DFT results

crystal & symmetry & case & method & remark & substitutional energy [eV] \\
\hline
TiNb$_{2}$ & I4/mmm & $\mathrm{Hf_{Ti}}$ center, 1 out of 9 & HSE06 & - & 0.00 \\
LaGa$_{6}$Al & P4/mmm & $\mathrm{Ni_{Al}}$ center, 1 out of 4 & PBEsol & doubtful & -1.29 \\